Crystal  Space group  Functional  Remark  Result
trigonal MgO₆TeV  No. 163  r2SCAN meta-GGA  -  C11 292 GPa; C12 127 GPa; C13 59.7 GPa; C33 159 GPa; C44 54.8 GPa; C15 -4.0 GPa
orthorhombic ErFe₄Ge₂  No. 58  r2SCAN meta-GGA  -  C44 53.2 GPa; C55 105 GPa; C66 78.4 GPa
triclinic C₃₀H₂₄CoN₄O₈  No. 2  r²SCAN+rVV10  -  C44 11.7 GPa; C55 23.2 GPa; C66 12.3 GPa; C14 1.9 GPa; C15 8.0 GPa; C16 -13.7 GPa
TaPd6Au  P4/mmm  r2SCAN meta-GGA  -  C11 255 GPa; C12 171 GPa; C13 157 GPa; C33 253 GPa; C44 88.3 GPa; C66 108 GPa
BaFe2(P2O7)2  P-1  r²SCAN+U  -  C11 143 GPa; C12 40.1 GPa; C13 18.0 GPa; C22 150 GPa; C23 13.9 GPa; C33 97.6 GPa
ZnAl2  P-3m1  r2SCAN meta-GGA  -  C11 131 GPa; C12 70.8 GPa; C13 70.0 GPa; C33 135 GPa; C44 29.2 GPa; C14 0.8 GPa
K2WO3S  C2/m  r2SCAN meta-GGA  elastically unstable  C46 -4.3 GPa
orthorhombic GaH₅Sr  No. 62  r2SCAN meta-GGA  -  C11 42.7 GPa; C12 16.1 GPa; C13 15.5 GPa; C22 67.5 GPa; C23 15.4 GPa; C33 44.8 GPa